Compound; Space group; System; Functional; Remark; Average volume per atom [Å³ per atom]
Hf₂ZrS₅Se; No. 156; -; rev-vdW-DF2; -; 22.6
Y₃Tl; No. 221; under biaxial strain of +1.5% in the (111) plane; HSE06; -; 29.6
CS2; P42/mnm; -; PET-OMAD-S+D3(BJ) (machine-learned potential); doubtful: it relaxed to a cell whose proportions differ from the given one's by over 8%; 23.9
SiC₂N₄; No. 224; -; r2SCAN+rVV10; -; 20.9
LaLuO₃; No. 156; -; r2SCAN; -; 14.6
Y₂CN₂O₂; No. 194; -; PBEsol; -; 13.7
Cu₃InSnBi; No. 146; -; PBEsol; -; 19.3
ScB₃N₄; No. 38; -; r2SCAN; -; 8.1
La₆GeSb₂; No. 38; -; PBEsol; -; 30.3
Sc₄AgZn₂Al; No. 12; C2/m atomic arrangement; PBEsol; -; 18.6
CrTe₂; No. 58; under biaxial strain of -0.5% in the (001) plane; MACE-MPA-0 (machine-learned potential); not the ground state; 25.6
D03 Cu₃Al; -; uniaxial strain ∥ [111]: +0.5%; EAM (force field); -; 11.3